rhombohedral Sr2NiCu (space group R3m) by r2SCAN meta-GGA (remark: doubtful) → Fermi-surface average of vF 4.024 10⁵ m/s
cubic Lu2PtPd (space group Fm-3m) by OFR2 (remark: doubtful) → Fermi-surface average of vF 7.508 10⁵ m/s
cubic MgScPtRh (space group F-43m) by HISS → Fermi-surface average of vF 4.361 10⁵ m/s, arithmetic mean of the Voigt and Reuss shear moduli 49.77 GPa, modulus of elasticity (Hill average) 134.2 GPa, elastic tensor component C11 180.0 GPa, elastic tensor component C12 131.2 GPa, elastic tensor component C44 79.95 GPa
L12 Ni3Ge (space group Pm-3m), -1.5% biaxial strain in the (111) plane by rSCAN → Fermi-surface average of vF 1.564 10⁵ m/s
trigonal CdSbP (space group P3m1) by rVV10 (remark: doubtful) → Fermi-surface average of vF 7.324 10⁵ m/s
trigonal PtCuSb2 (space group P-3m1), with the lattice vectors of NiCuSb2 by DFT (PBEsol) (remark: doubtful) → Fermi-surface average of vF 8.146 10⁵ m/s
monoclinic Cd2Zn (space group C2/m) by r2SCAN meta-GGA (remark: doubtful) → Fermi-surface average of vF 13.19 10⁵ m/s
rhombohedral BaCaPtGa (space group R3m) by HSE06 hybrid DFT (remark: doubtful) → Fermi-surface average of vF 3.794 10⁵ m/s
Ni2AgZn (space group Fm-3m), at 16 GPa by SCAN+rVV10 (remark: doubtful) → Fermi-surface average of vF 6.426 10⁵ m/s
AgAuSn2 (space group P4/mmm) by DFT (PBEsol) (remark: doubtful) → Fermi-surface average of vF 8.526 10⁵ m/s
tetragonal CuZn2Ga (space group P4/mmm) by r2SCAN+SOC (remark: doubtful) → Fermi-surface average of vF 9.661 10⁵ m/s